{"formula": "ε-In2S3", "case": "ε_biax = +1% in the (10-10) plane, all other strains zero", "xc": "r²SCAN+D4", "ΔE vs. the undeformed cell [meV per atom]": 2.318, "average of the two in-plane principal stresses (tension taken as positive) [GPa]": 1.831}
{"formula": "Hf2Mo", "sg": "Cmcm", "case": "-1% uniaxial strain parallel to [010]", "xc": "MACE-MPA-0 (machine-learned potential)", "ΔE vs. the undeformed cell [meV per atom]": 0.764, "applied uniaxial stress (σ > 0 for tension) [GPa]": -1.209}
{"formula": "CdI2-type SiS2", "sg": "P-3m1", "case": "(0001)-plane biaxial strain: +1.5%", "xc": "MACE-MPA-0+D3(BJ) (machine-learned potential)", "ΔE vs. the undeformed cell [meV per atom]": 7.100, "average of the two in-plane principal stresses (tension taken as positive) [GPa]": 3.991}
{"formula": "ordered Sc0.5Al0.5N", "sg": "R-3m", "case": "-0.8% uniaxial strain parallel to [11-20]", "xc": "optB88-vdW", "ΔE vs. the undeformed cell [meV per atom]": 0.829, "applied uniaxial stress (σ > 0 for tension) [GPa]": -3.175}
{"formula": "β-PbO2", "sg": "P42/mnm", "case": "(100)-plane biaxial strain: +2.4%", "xc": "vdW-DF3-opt1", "ΔE vs. the undeformed cell [meV per atom]": 5.687, "average of the two in-plane principal stresses (tension taken as positive) [GPa]": 3.173}
{"formula": "MgZn3O4", "sg": "Cmmm", "case": "-1.2% uniaxial strain along [100]", "xc": "r2SCAN", "ΔE vs. the undeformed cell [meV per atom]": 0.970, "applied uniaxial stress (σ > 0 for tension) [GPa]": -2.740}
{"formula": "BaSe2S", "sg": "P-421m", "case": "-3% uniaxial strain parallel to [100]", "xc": "r2SCAN", "ΔE vs. the undeformed cell [meV per atom]": 2.604, "applied uniaxial stress (σ > 0 for tension) [GPa]": -1.006}
{"formula": "Mg2Zn3O5", "sg": "I4/mmm", "case": "+1% biaxial strain in the (001) plane", "xc": "PBEsol", "ΔE vs. the undeformed cell [meV per atom]": 1.441, "average of the two in-plane principal stresses (tension taken as positive) [GPa]": 2.562}
{"formula": "chalcopyrite AgInTe2", "case": "ε_biax = -2.4% in the (100) plane, all other strains zero", "xc": "r2SCAN", "ΔE vs. the undeformed cell [meV per atom]": 11.62, "average of the two in-plane principal stresses (tension taken as positive) [GPa]": -2.405}
{"formula": "ordered In0.75Ga0.25P0.25Sb0.75", "sg": "Pm", "case": "under +3% shear between [001] and [010]", "xc": "CAM-B3LYP", "ΔE vs. the undeformed cell [meV per atom]": 3.566, "shear component of the stress tensor [GPa]": 1.229}
{"formula": "chalcopyrite CdSnSb2", "case": "(100)-plane biaxial strain: +1.2%", "xc": "PBEsol", "ΔE vs. the undeformed cell [meV per atom]": 1.489, "average of the two in-plane principal stresses (tension taken as positive) [GPa]": 0.585}
{"formula": "TaNiGa", "sg": "F-43m", "case": "(001)-plane biaxial strain: +1%", "xc": "r2SCAN", "ΔE vs. the undeformed cell [meV per atom]": 3.131, "average of the two in-plane principal stresses (tension taken as positive) [GPa]": 3.213}
{"formula": "Pb3ZnSTe2Se", "sg": "Pm", "case": "+1.2% uniaxial strain parallel to [001]", "xc": "PBEsol", "ΔE vs. the undeformed cell [meV per atom]": 0.381, "applied uniaxial stress (σ > 0 for tension) [GPa]": 0.341}
{"formula": "delafossite PdCoO2", "sg": "R-3m", "case": "under +2.4% shear between [11-20] and [1-100]", "xc": "PET-MAD-S 1.6 (machine-learned potential)", "ΔE vs. the undeformed cell [meV per atom]": 1.947, "shear component of the stress tensor [GPa]": 2.519}
{"formula": "WRh", "sg": "Pmma", "case": "(010)-plane biaxial strain: +1.2%", "xc": "PET-OMat-S (machine-learned potential)", "ΔE vs. the undeformed cell [meV per atom]": 6.778, "average of the two in-plane principal stresses (tension taken as positive) [GPa]": 6.083}
{"formula": "GaInAsSb", "sg": "P3m1", "case": "-0.75% biaxial strain in the (11-20) plane", "xc": "PET-MAD-S 1.6 (machine-learned potential)", "ΔE vs. the undeformed cell [meV per atom]": 1.111, "average of the two in-plane principal stresses (tension taken as positive) [GPa]": -0.816}